{"compound": "ScCo6Ge4Si2", "space_group": "P6/mmm", "system": "(10-11) surface, 11.2 Å film", "method": "DFT (r2SCAN)", "mean distance to the nearest neighbour [Å]": 2.358, "distance between the film's outermost nuclei [Å]": 10.23, "shortest distance between two atoms [Å]": 2.259}